When O$_{2}$W in Pbcn is calculated with r²SCAN, the theoretical band gap is 0.00 eV.
When a (010)-oriented film of ordered AlP$_{0.6}$As$_{0.4}$ (thickness ≈ 8 Å, indexed as {110} in the underlying cubic cell, Sb substituted for the outermost As) is calculated with HSE06, the theoretical band gap is 1.71 eV.
We ran PBEsol on BeCd$_{3}$HgS$_{5}$ in P1 and found that its theoretical band gap is 1.11 eV.
When InPS2Se2 in C2 is calculated with HSE12s, the theoretical band gap is 2.66 eV.